First-principles data

At the PBEsol level, K3Ag3Sb2 in R-3m (remark: doubtful: two programs disagree under PBEsol) shows a Poisson's ratio (Hill average) of 0.287, a transverse speed of sound in a polycrystal of 1.525 km/s and an elastic Debye temperature of 163.1 K.

At the N12-SX level, BaAg₂SiSe₄ in I4̄2m shows a theoretical band gap of 1.15 eV. In the lab, it shows a band gap of 1.83 eV (tetragonal).